Formula; Symmetry; Theory; Average volume per atom [A^3/atom]
cubic intermetallic MgYAgCu; F-43m, No. 216; PET-OMat-S (machine-learned potential); 20.0